Calculated properties

1. the gas-phase reaction NbBr5 → NbBr4 + Br: CCSD(T)//PBE0-D3(BJ) (remark: not checked against measurements) ΔHr(T = 298 K) 207.6 kJ mol⁻¹